Formula & Case & Method & Remark & Log10 of the uptake rate on bare Ge over that on SiO2 (400 °C) \\
\hline
unpassivated Ge(100) with a p(2×2) asymmetric-dimer structure compared to a-SiO2 with 4.1 OH sites per square nanometer & initial uptake of GeH4 with no inhibitor, at 10 Pa precursor & transition-state theory on HSE06-D3(BJ)//r2SCAN+rVV10 (no better than guessing on published processes) & r2SCAN+rVV10 missed its lab check on sticking probabilities; first steps on ideal surfaces, not a film's selectivity; one patch of a glass that a learned potential made; the reference surface relaxed to a lower form; the slab has a lower form; this approach missed its lab check on selectivity; uptake on bare Ge may be too low & 9.5 \\